Calculated properties

Calculations on Se7 Sn5 (space group C2/m, no. 12) with WC (remark: doubtful) yield a near-Fermi-level density of states (DOS, window half-width ≈ 0.4 eV) of 0.273 states/eV per atom.

With hybrid DFT (HSE06), we obtain for Co2 Fe9 Pt1 (space group P4/mmm, no. 123) a near-Fermi-level density of states (DOS, window half-width ≈ 0.4 eV) of 0.298 states/eV per atom, a near-EF spin polarization of -34.56 % and a largest atomic spin magnetic moment of 3.179 Bohr magnetons.

With rVV10, we obtain for a neutral S vacancy defect (site 4 of 6) in S6 Ta3 Te2 W1 (space group P1, no. 1) (24-atom cell) a near-Fermi-level density of states (DOS, window half-width ≈ 0.4 eV) of 0.516 states/eV per atom.

With r2SCAN+D3(BJ), we obtain for Hf3 S5 Se5 Ta2 (space group P3m1, no. 156) a near-Fermi-level density of states (DOS, window half-width ≈ 0.4 eV) of 0.310 states/eV per atom.

Calculations on a neutral Te vacancy defect in In1 Ni5 Te1 (space group P4/mmm, no. 123) (28-atom cell) with DFT (PBEsol) yield a near-Fermi-level density of states (DOS, window half-width ≈ 0.4 eV) of 0.963 states/eV per atom.

Calculations on CuAgBrCl3 (space group P1) with rev-vdW-DF2 yield a near-Fermi-level density of states (DOS, window half-width ≈ 0.4 eV) of 0.629 states/eV per atom.

With DFT (PBEsol), we obtain for an Ag atom occupying an Al lattice site in A15 triniobium aluminide (space group Pm-3n, no. 223) (1 in 8) a near-Fermi-level density of states (DOS, window half-width ≈ 0.4 eV) of 1.214 states/eV per atom.

With OFR2, we obtain for La1 Si3 Sr1 (space group Cmcm, no. 63) a near-Fermi-level density of states (DOS, window half-width ≈ 0.4 eV) of 0.544 states/eV per atom.